First-principles data

Q: What does r2SCAN+rVV10 give for the Li(111) [Im-3m]/Cu(111) [Fm-3m] interface, coincidence cell 3?
A: The work of separation is 2.01 J/m^2, the minimum atom–atom distance between film and substrate is 2.45 Å and the contact potential difference Φ(Li) − Φ(Cu) is -2.05 eV.

Q: What does r2SCAN+rVV10 give for Fm-3m PbTe(100) on P-3m1 SrMg2N2(0001)?
A: The work of separation is 0.706 J/m^2, the minimum atom–atom distance between film and substrate is 2.42 Å and the interfacial dipole is 1.24 eV.

Q: What does r2SCAN+rVV10 give for the In(101) [I4/mmm]/Cu2GeTe3(010) [Imm2] interface?
A: The work of separation is 0.595 J/m^2, the minimum atom–atom distance between film and substrate is 2.67 Å and the contact potential difference Φ(In) − Φ(Cu2GeTe3) is -0.712 eV.

Q: What does r2SCAN+rVV10 give for the PbCl2(100) [Pnma]/InP(110) [F-43m] interface?
A: The work of separation is 0.676 J/m^2, the minimum atom–atom distance between film and substrate is 2.50 Å and the interfacial dipole is 0.808 eV.

Task: estimate the r2SCAN+rVV10 result for P4/nmm WO3(001) on R-3m Bi2Te3(0001).
Answer: work of separation 0.211 J/m^2, minimum atom–atom distance between film and substrate 3.07 Å and interfacial dipole 1.02 eV

Q: What does r2SCAN+rVV10 give for the CaMg2Bi2(0001) [P-3m1]/Ag2BaGeS4(110) [I-42m] interface?
A: The work of separation is 1.08 J/m^2, the minimum atom–atom distance between film and substrate is 2.51 Å and the interfacial dipole is -0.0865 eV.

Q: What does r2SCAN+rVV10 give for R-3m RbSmS2(10-11) on R-3m SrCN2(01-12), fit 2?
A: The work of separation is 0.449 J/m^2, the minimum atom–atom distance between film and substrate is 2.45 Å and the interfacial dipole is -0.119 eV.

Q: What does r2SCAN+rVV10 give for the Zr5Si3(10-10) [P63/mcm]/WC(10-11) [P-6m2] interface?
A: The work of separation is 4.12 J/m^2, the minimum atom–atom distance between film and substrate is 2.43 Å and the contact potential difference Φ(Zr5Si3) − Φ(WC) is -0.525 eV.

Q: What does r2SCAN+rVV10 give for the La(111) [Fm-3m]/Tm(0001) [P63/mmc] interface, coincidence cell 3?
A: The work of separation is 2.23 J/m^2, the minimum atom–atom distance between film and substrate is 3.54 Å and the contact potential difference Φ(La) − Φ(Tm) is -0.0975 eV.

Task: estimate the r2SCAN+rVV10 result for the AgAlTe2(101) [I-42d]/SnO2(110) [P42/mnm] interface.
Answer: work of separation 1.31 J/m^2, minimum atom–atom distance between film and substrate 1.84 Å and interfacial dipole -0.308 eV

Q: What does r2SCAN+rVV10 give for the Cu2MgSiS4(110) [Pmn21]/AgScO2(01-12) [R-3m] interface?
A: The work of separation is 0.754 J/m^2, the minimum atom–atom distance between film and substrate is 2.07 Å and the interfacial dipole is 1.06 eV.

Q: What does r2SCAN+rVV10 give for Fm-3m Pd(111) on R-3m Sr3P2O8(0001) (remark: this method failed a lab check: work of separation)?
A: The work of separation is 0.724 J/m^2.

Q: What does r2SCAN+rVV10 give for the TiN(100) [Fm-3m]/Sr3Sn2O7(100) [Cmcm] interface (remark: this method failed a lab check: work of separation)?
A: The work of separation is 0.999 J/m^2.

Q: What does r2SCAN+rVV10 give for the Sb2AsS2(20-1) [C2/m]/Sr3P4(110) [Fdd2] interface?
A: The work of separation is 0.675 J/m^2, the minimum atom–atom distance between film and substrate is 2.55 Å and the interfacial dipole is 0.880 eV.

Q: What does r2SCAN+rVV10 give for the Hf3AlN(001) [Cmcm]/ThO2(111) [Fm-3m] interface (remark: this method failed a lab check: work of separation)?
A: The work of separation is 1.43 J/m^2.

Q: What does r2SCAN+rVV10 give for the Rh(111) [Fm-3m]/MnTiO3(0001) [R-3] interface (remark: this method failed a lab check: work of separation)?
A: The work of separation is 1.46 J/m^2.